Simulation summary

- SiI2(a) → SiI(a) + I(a) on the Cu(111) facet: RPBE//rev-vdW-DF2 (remark: not checked against measurements) reaction energy at infinite separation of the adsorbed species -0.46 eV
- one Kr atom on free-standing monolayer h-BN with a triangular nine-atom hole (six B and three N) whose 9 rim atoms each carry one H: HSE06-D3(BJ) on r²SCAN+rVV10 geometries (remark: r2SCAN+rVV10 missed its lab check on the few such cases measured) E_ads (physisorption, negative = bound) -0.172 eV
- amorphous Al2O3 with 7.2 OH groups/nm², surface O atom (bonded to H and Al, and to Zn of the adsorbate; 0.2 Å below the adsorbate-free surface's top heavy atom) beside reacted ZnEt2 (split into C2H5Zn (on O) and C2H5 (on Al)), coverage 0.45 × 10¹⁴ cm⁻²: r²SCAN ΔSCF on r²SCAN+rVV10 geometries (remark: its lab check passed, but had no case like this; one small patch, and a learned potential made the glass; the surface is metastable, as it has a lower form; other products may be lower) O 1s core ionization energy (relative to the vacuum level of the surface with no adsorbate, calibrated using one experimental peak) 537.20 eV, O 1s CLS relative to the substrate component 1.17 eV, initial-state contribution to the O 1s core-level shift relative to the substrate peak 0.42 eV, ΔBE_final(O 1s) vs. substrate peak 0.75 eV
- amorphous In-Ga-Zn oxide (In:Ga:Zn = 3:1:1), O atom (bonded to 3 In and 1 Zn; 3.04 Å from the defect) at interstitial H (charge -1; as a hydroxyl; nearest metals In at 2.7 Å, In at 2.8 Å, In at 2.9 Å, In at 3.0 Å and Zn at 3.1 Å): LAK on r²SCAN geometries (remark: such values missed their lab check; a learned potential made the glass; metals trap two of the electrons, and in HSE06 such forms are almost never as stable as charge +1; includes a lasting rearrangement of the glass) oxygen-17 quadrupolar coupling C_Q 2.45 MHz
- amorphous Ga2O3, O atom (bonded to 3 Ga; 3.10 Å from the defect) at interstitial H (charge -1; as a hydroxyl; nearest metals Ga at 2.4 Å, Ga at 2.4 Å, Ga at 2.8 Å, Ga at 3.2 Å and Ga at 3.4 Å): r2SCAN (remark: not checked against measurements; a learned potential made the glass; metals trap two of the electrons, and in HSE06 such forms are almost never as stable as charge +1; includes a lasting rearrangement of the glass; without the cell's charged background, about 0.2 eV higher per unit of positive charge; with the core hole its sign may differ) initial-state chemical shift of the O 1s binding energy from its mean in the defect-free film -0.43 eV, initial-state O 1s core-level binding energy shift relative to the same atom in the defect-free structure -0.34 eV
- 4H-silicon carbide (P63mc), substitutional Cl on the C site, polytype: 4H, defect charge: 0, total spin: 1/2, C site: hexagonal, approx. defect point group: Cs: HSE06 combined contribution of all carbon atoms to the net spin magnetisation 0.31 electrons, combined contribution of all chlorine atoms to the net spin magnetisation 0.02 electrons, combined contribution of all silicon atoms to the net spin magnetisation 0.68 electrons
- amorphous SiO2 with 4.1 OH/nm², WCl5 adsorbed on a full inhibitor layer of bis(dimethylamino)dimethylsilane (bound by SiMe2(NMe2)2 + H* → SiC4H12N* + C2H7N; 2.1 per nm²), less one molecule per cell,, surface cell area 1.45 nm²: optB88-vdW//r²SCAN+rVV10 (remark: not checked against measurements; a better pose may have been missed; one patch of a glass that a learned potential made; the reference layer relaxed to a lower form; the slab has a lower form) molecular ΔE_ads (negative for binding) -0.97 eV
- substrate-free SnO2 film (tetragonal rutile, P42/mnm) with (110) orientation and 4 layers of cations, 1 adsorbed NH3 per face in a 2×1 cell (43 Å²): one-shot HSE06 on r²SCAN+rVV10 orbitals and geometries (remark: not checked against measurements; sensitive to the arrangement of H; a one-shot gap may be too wide; the k-mesh can miss a band edge) EA (bulk band edge, mean of both faces) 4.34 eV
- single Re atom on free-standing ML 1T-SnS2 with a top-bottom S vacancy pair at the shortest possible separation: RPBE on r²SCAN+rVV10 geometries (remark: the same calculation in r2SCAN+rVV10 missed its lab check; the top is a crossing of two electronic states) energy relative to an adatom on the pristine sheet at the transition state for passing through 0.59 eV
- the reaction CH2NC* → CH2* + CN* on Mo/N-terminated β-Mo2N(001): harmonic transition-state theory on RPBE//rev-vdW-DF2 (remark: the program warned about an electronic state) log10 kf(200 °C) in s⁻¹ 2.3, log10 kf(300 °C) in s⁻¹ 4.3, log10 kf(400 °C) in s⁻¹ 5.7
- aqueous oxidation of the Si-Si bond of SiH3-SiH3 (a cluster model of silicon) by H2O2 with NH3, 3 more explicit waters, c(etchant) = 1 mol/L, etchant preassembled, oxidation in multiple steps: PBE0-D3(BJ)/SMD//B3LYP-D4 (remark: this method missed its lab check; the change with temperature is unreliable) log10 of the Eyring rate constant per bond (s⁻¹) at 80 °C and 1 M preassociated etchant 0.2
- gas-phase ion-pair formation e⁻ + BMeF → BMe⁺ + F⁻ + e⁻: PBE0-D3(BJ)//ωB97X-D3(BJ) (remark: not checked against measurements) thermodynamic threshold energy at 0 K 11.46 eV
- bilayer of a-Al2O3 on top of a-InGaZnO4, Al atom (bonded to 3 O at 1.73 to 1.75 Å and 1 N at 1.91 Å; bonded to the added N; 3.8 Å into the amorphous Al2O3 from the interface) at an O vacancy with added N (charge +2; spin moment 1 μB; 2.5 Å into the amorphous Al2O3 from the interface) in a stack: HSE06 ΔSCF (remark: atoms' shifts narrowly missed their lab check; one small model of the interface; the mean of any spin-split line; includes a wider rearrangement of the stack; atoms move off their sites; the frozen core made Al's shifts 12% off in test molecules) Al 2p binding energy shift relative to the average inside the defect-free amorphous Al2O3 0.12 eV
- amorphous In-Ga oxide (In:Ga = 1:2), Ga atom (neighbours O at 1.84, 1.87, 1.88 and 1.89 Å; nearest metal In at 2.95 Å; 4.27 Å from the defect) at an O vacancy (charge +1; the missing O was bonded to 1 In and 2 Ga; nearest metals Ga at 1.5 Å, Ga at 1.9 Å, In at 2.4 Å, Ga at 3.5 Å and Ga at 3.5 Å): r2SCAN (remark: a learned potential made the glass; this form is never the stable one in HSE06) atomic s spin population ρs in the PAW sphere 0.007 electrons, spin-up minus spin-down p occupancy of the atom's PAW sphere 0.007 electrons, d-orbital spin population in the atom's PAW sphere 0.001 electrons
- amorphous InGaZnO4, O atom (bonded to 1 Ga and 3 Zn; 2.98 Å from the defect) at an O vacancy (charge +2; the missing O was bonded to 1 In, 1 Ga and 2 Zn; nearest metals Zn at 1.9 Å, Ga at 2.1 Å, Zn at 2.5 Å, In at 3.0 Å and Ga at 3.1 Å): r2SCAN (remark: not checked against measurements; a learned potential made the glass; without the cell's charged background, about 0.2 eV higher per unit of positive charge; with the core hole its sign may differ) initial-state chemical shift of the O 1s binding energy from its mean in the defect-free film 1.43 eV, initial-state O 1s core-level binding energy shift relative to the same atom in the defect-free structure 0.65 eV
- α-germanium telluride (R3m), Zn at an interstitial site: r²SCAN+rVV10 with HSE06 band edges (remark: a lower state may be missing; a further charge may be stable; this method missed its lab check) max. stable charge state q 2 e, minimum stable charge state 0.00 e
- non-crystalline In-Ga oxide of metal composition In:Ga = 1:5, O atom (bonded to 2 In and 2 Ga; 3.20 Å from the defect) at interstitial H (charge -1; as H on metal; nearest metals Ga at 1.7 Å, In at 2.0 Å, Ga at 3.1 Å, Ga at 3.2 Å and Ga at 3.2 Å): HSE06 on r²SCAN geometries (remark: such values missed their lab check; a learned potential made the glass; usually not the lowest form at this charge; includes a lasting rearrangement of the glass) oxygen-17 quadrupolar coupling C_Q -4.29 MHz
- RuF5⁻ + F dissociation channel of isolated RuF6⁻: ωB97M-V//ωB97X-D3(BJ) (remark: not checked against measurements; far from the other functionals; a ground state's spin is unsure) dissociation energy at 0 K 3.72 eV
- AlN(10-10), with one NH2 on each top Al and one H on each top N, after replacing 4.3 NH2 per nm² by F, reaction NH2(surface) + HF(g) → F(surface) + NH3(g), 0.93 nm² supercell: r²SCAN+rVV10 (remark: not checked against measurements) integral reaction energy at this coverage, averaged from zero coverage -1.36 eV, mean differential reaction energy over the coverage step from 2.2 per nm² to this coverage -1.26 eV
- bare W(110), MoO2Cl2 adsorbed, 1.13 nm² cell: optB88-vdW//r²SCAN+rVV10 (remark: not checked against measurements; the adsorbed molecule has a nearly broken bond) molecular ΔE_ads (negative for binding) -4.55 eV
- gas-phase DEA channel Nb(SiH3)Cl4 + e⁻ → NbCl4⁻ + SiH3: r²SCAN-D4//ωB97X-D3(BJ) (remark: not checked against measurements) thermodynamic threshold energy at 0 K -1.05 eV
- wet-etch step in which aqueous OH⁻ cleaves the Ge-H bond of the Ge cluster model Ge(GeH3)2(OH)-H, plus 3 explicit H2O, etchant conc. 1 M, proceeding associatively on a path other than the lowest found: r²SCAN-D4/SMD//B3LYP-D4 (remark: this method missed its lab check; ωB97M-V's barriers for Ge and SiGe are far above those from measured etch rates) Gibbs free energy barrier at 25 °C (largest rise from the reactants or any preceding minimum) 91.4 kJ/mol
- amorphous In2O3, In atom (bonded to 6 O; 3.16 Å from the defect) at interstitial H (charge -1; as a hydroxyl; nearest metals In at 2.6 Å, In at 2.7 Å, In at 2.7 Å, In at 3.2 Å and In at 3.2 Å): r2SCAN (remark: not checked against measurements; a learned potential made the glass; it may ionize in a larger cell; metals trap two of the electrons, and in HSE06 such forms are almost never as stable as charge +1; includes a lasting rearrangement of the glass; without the cell's charged background, about 0.2 eV higher per unit of positive charge; with the core hole its sign may differ) initial-state chemical shift of the In 1s binding energy from its mean in the defect-free film 0.17 eV, initial-state In 1s core-level binding energy shift relative to the same atom in the defect-free structure 0.15 eV
- SiH3(NMe2) adsorbed on Ir(111), with a quarter layer of O in fcc hollows (2×2), coverage 0.98 per nm², reacted: split into SiC2H7N (on Ir and O), H (on Ir) and OH (with O from the surface, unbound), 2 Si-H bonds opened: vdW-DF2 (remark: not checked against measurements; other products may be lower) ΔE_ads, reactive, from the gas phase (exothermic < 0) -2.73 eV